Calculated properties

Ti4InGeN2 in P-6m2 was studied in DFT-LDA, where its density of states N(E) averaged over approximately EF ± 0.4 eV equals 0.549 states/eV per atom.
Within HSE06 hybrid DFT, tungsten substituting for vanadium in tetragonal zircon BiVO4 in I41/amd (25% W substitution) is found to have a calculated widest gap in the density of states around EF of 2.759 eV, a calculated occupied-unoccupied gap of 0.000 eV, a total magnetic moment per cell of 1 μ_B and a largest on-site spin moment of 0.416 μ_B.
Within HSE06 hybrid DFT, SnGeSi7C3 in Cm is found to have a density of states N(E) averaged over approximately EF ± 0.4 eV of 0.127 states/eV per atom.
A neutral Sn vacancy in Rb2ThSnS4 in P2/m (32-atom cell, from the pure elements) was studied in r²SCAN+D3(BJ), where its formation energy E_f equals 1.72 eV.
A neutral oxygen vacancy (site 5 of 5) in AgSe2O5 in P-1 (simulation box of 32 atoms) was studied in rVV10, where its mean radial displacement of the defect's first coordination shell (positive outward) equals -0.287 angstrom and its largest displacement of a host atom equals 0.336 angstrom.
Within HLE16, a neutral interstitial hydrogen atom in SnSi13 in I-4m2 (simulation box of 28 atoms) is found to have a calculated widest gap in the density of states around EF of 0.730 eV and a calculated occupied-unoccupied gap of 0.000 eV.
Co2Ge in P4/nmm was studied in PBEsol+DMFT, where its largest lasting magnetic moment of any d shell in the paramagnetic regime equals 0.430 μ_B and its largest unscreened (instantaneous) d-shell local moment equals 1.464 μ_B.
Within GGA-PBEsol, the (110) surface of ZrTiCu in I4mm (8.6 Å film) is found to have a density of states N(E) averaged over approximately EF ± 0.2 eV of 1.347 states/eV per atom.
Within mBEEF, a neutral Mg-on-Si antisite (site 2 of 3) in Mg3GeSi4N8 in C2 (32-atom cell) is found to have a calculated widest gap in the density of states around EF of 1.004 eV and a calculated occupied-unoccupied gap of 1.004 eV.
Within r2SCAN meta-GGA, the (010) surface of LiLa2SbO6 in P21/c (5.7 Å film) is found to have a surface energy σ of 1.24 J m-2.
Within HSE06 hybrid DFT, the (100) facet of Ba3Sr2Ca in Cmmm (film thickness 13.3 Å) (remark: doubtful: it includes the strain energy of another functional's geometry) is found to have a surface energy σ of 0.32 J m-2.
Within vdW-DF2, the (110) facet of Sc3Zr in P4/mmm (film thickness 11.3 Å) (remark: doubtful: it includes the strain energy of another functional's geometry) is found to have a surface energy σ of 1.12 J m-2.
Within r2SCAN meta-GGA, LaNi2Pt2Ga6 in Amm2 (remark: doubtful) is found to have an energy of mixing ΔE_mix (reference states: LaPt4Ga6 and LaNi4Ga6, both in space group P-6m2) of -2.719 meV atom⁻¹.
Within PET-OMAD-S (machine-learned potential), the (010) facet of CaYRhGa in Amm2 (film thickness 6.0 Å) is found to have a surface energy σ of 0.95 J m-2.
Within r2SCAN meta-GGA, a neutral interstitial hydrogen atom in rocksalt YP in Fm-3m (Y-rich limit, 32-atom supercell) is found to have a formation energy E_f of 0.68 eV.
Within PET-OMat-S (machine-learned potential), ordered Co2FeSi0.25Ge0.75 in Pm-3m is found to have an energy of mixing ΔE_mix (reference states: Co2FeSi and Co2FeGe, both in space group Pm-3m) of 5.752 meV atom⁻¹, a ν_VRH of 0.324, a longitudinal acoustic velocity (polycrystalline average) of 5.497 km/s, a transverse sound velocity vt of the polycrystalline aggregate of 2.808 km/s and a Debye temperature ΘD from the average sound velocity of 413.1 K.
Within WC, ordered ZnS0.5Te0.5 in R3m is found to have a formation energy from the elements of -0.43 eV/atom.
The (11-20) facet of YScCS in P63mc (film thickness 5.3 Å) was studied in GGA-PBEsol, where its surface energy σ equals 1.77 J m-2.
Within MS0, Zr4N5 in I4/m is found to have a density of states N(E) averaged over approximately EF ± 0.2 eV of 0.189 states/eV per atom.
Zinc substituting for silicon in Y2PtSi3 in P6/mmm (1 out of 12) was studied in r2SCAN meta-GGA, where its a-axis lattice constant equals 8.148 angstrom, its unit-cell parameter c equals 4.075 angstrom, its average distance from the impurity site to the 3 nearest atoms equals 2.365 angstrom and its relative change in mean atomic volume equals 0.197 %.
Within HISS+SOC, the (100) surface of BaInGa2Ge in C2 (4.8 Å film) (remark: doubtful) is found to have a density of states N(E) averaged over approximately EF ± 0.2 eV of 0.721 states/eV per atom.
Within HSE06 hybrid DFT, the (001) facet of Cu7GaAl4 in P-1 (film thickness 12.6 Å) is found to have a vacuum work function of 4.65 eV.
Within HISS, the (101) facet of Sc3CuAl2 in P4/mmm (film thickness 15.3 Å) is found to have a calculated band gap of 0.00 eV.
MgGeN2 in I-42d was studied in revTPSS, where its hole effective mass mh* harmonically averaged over directions equals 0.531 m₀.
The (11-20) surface of Zr2N2Te in P63/mmc (7.3 Å film) was studied in DFT-LDA, where its electron affinity χ equals 4.59 eV.
Within GGA-PBEsol, TiPt5 in Cmmm is found to have a formation energy from the elements of -0.63 eV/atom.
Within HISS, the (110) facet of Fe3RhCo2 in P4/mmm (film thickness 8.1 Å) (remark: doubtful: it includes the strain energy of another functional's geometry) is found to have a surface energy σ of 2.36 J m-2.
A neutral oxygen vacancy (2-fold site) in SrBi2Al2O7 in R32 (vs. pure elements, 48 atoms/cell) was studied in GGA-PBEsol, where its formation energy E_f equals 5.56 eV.
Palladium substituting for zirconium in ZrB2 in P-3m1 (1 out of 18) was studied in GAM (remark: doubtful: it includes the strain energy of another functional's geometry), where its substitutional energy equals 5.61 eV.
Hf substituting for Nb (site 2 of 5) in Nb5CrCN5 in Pm (1 in 10) was studied in r2SCAN meta-GGA (remark: not the ground state), where its substitutional energy equals -1.20 eV.
The (11-20) surface of SrIrZn2 in R-3m (6.4 Å film) was studied in GGA-PBEsol (remark: doubtful: the cell's symmetry or starting geometry may have kept it from a lower structure), where its vacuum work function equals 3.69 eV.
A neutral K interstitial in KNaTeBr6 in P312 (27-atom cell) was studied in r2SCAN meta-GGA, where its calculated widest gap in the density of states around EF equals 2.201 eV and its calculated occupied-unoccupied gap equals 0.000 eV.